Calculated properties

GeRhTe₃ (R3̄), ultrathin sheet, 2-layer by HSE06+D3 -> EA 4.24 eV
calcium tin oxide CaSnO₃ (R3̄), (101̄1) slab, 9.1-Å-thick slab by TM -> EA 2.85 eV
Cu₂Tl₂GeTe₄(110) surface (Fmm2), 4.1-Å-thick slab by r²SCAN -> EA 4.41 eV
yttrium copper oxide Y₂Cu₂O₅ (C2/m), (010) slab, 5.8-Å-thick slab by HISS (remark: doubtful: this k-mesh is coarse for a metal) -> EA 4.12 eV